PET-OMat-S (machine-learned potential) predicts that Cu2GaAlSe4 (I-4) has a mean atomic volume of 22 Å^3/atom.

GGA-PBEsol gives Ni6PtFe (Fm-3m) a net spin moment of 0.9 Bohr magnetons per atom.

r²SCAN+SOC predicts that WGeSn (C2/m) has a near-Fermi-level density of states (DOS, window half-width ≈ 0.2 eV) of 0.250 states/eV per atom.

rigid-ion Morse (force field) gives Ti3CaBa2O9 (P4/mmm) a mean atomic volume of 12 Å^3/atom.

GGA-PBEsol gives In3Au3Ti2 (Amm2) (P = 1.5 GPa) a calculated band gap of 0.0 eV.

DFT-LDA predicts that Pb6C5Ge (P3m1) has a near-Fermi-level density of states (DOS, window half-width ≈ 0.4 eV) of 0.196 states/eV per atom.

PET-OMAD-S (machine-learned potential) predicts that AuAg2Mg (Fm-3m) has a lowest zone-centre optic mode frequency (negative when imaginary) of 110.3 cm⁻¹.

GGA-PBE predicts that PtTe (P63/mmc) has a near-Fermi-level density of states (DOS, window half-width ≈ 0.2 eV) of 0.546 states/eV per atom and a mean magnitude of the group velocity on the Fermi surface of 6.627 10⁵ m/s.

PBE+D3(BJ) predicts that ReTiS2Se2 (P-6m2) ((0001) plane strained biaxially by -1.5%) has a mean atomic volume of 18 Å^3/atom.

DFT-LDA predicts that Ba2Ge2Se3Te3 (Cm) has a calculated band gap of 0.0 eV.

RPBE gives AlB2-type HfB2 (P6/mmm) a near-Fermi-level density of states (DOS, window half-width ≈ 0.2 eV) of 0.093 states/eV per atom.

PET-OMat-S (machine-learned potential) gives Zn3SeTe2 (Immm) (remark: without LO-TO splitting) a highest optical phonon frequency at Γ of 128 cm⁻¹.